formula; theory; interfacial energy γ [J/m2]
HfC–BeTe(110) interface; r2SCAN; 1.30
CaGe2–Si(111) interface; r2SCAN; -0.202
NbB2–AlSb(001) interface; r2SCAN; 1.50
Ti3SiC2–CdSe(000-1) interface; r2SCAN; -1.34